{"compound": "Zr₅CoRu₄", "space_group": "P4/mmm", "method": "r2SCAN", "reflection dip wavelength λ_dip [nm]": 480, "reflectance at the dip minimum [%]": 49}
{"compound": "Li₂TiV₃O₈", "space_group": "R3̄m", "method": "r2SCAN+U", "reflection dip wavelength λ_dip [nm]": 630, "reflectance at the dip minimum [%]": 8}
{"compound": "ThGa2", "space_group": "P6/mmm", "method": "r2SCAN", "reflection dip wavelength λ_dip [nm]": 480, "reflectance at the dip minimum [%]": 47}
{"compound": "AlGe", "space_group": "Cmc2₁", "method": "r2SCAN", "reflection dip wavelength λ_dip [nm]": 500, "reflectance at the dip minimum [%]": 42}
{"compound": "Ta₃Al₃B", "space_group": "Fd3̄m", "method": "r2SCAN", "reflection dip wavelength λ_dip [nm]": 430, "reflectance at the dip minimum [%]": 47}
{"compound": "Mn3Co4As", "space_group": "I4/mmm", "method": "r2SCAN", "reflection dip wavelength λ_dip [nm]": 750, "reflectance at the dip minimum [%]": 39}
{"compound": "Sr2NiSb2", "space_group": "C2/m", "method": "r2SCAN+rVV10", "reflection dip wavelength λ_dip [nm]": 430, "reflectance at the dip minimum [%]": 29}
{"compound": "In4AsSe3", "space_group": "I4/mmm", "method": "r2SCAN+rVV10", "reflection dip wavelength λ_dip [nm]": 630, "reflectance at the dip minimum [%]": 17}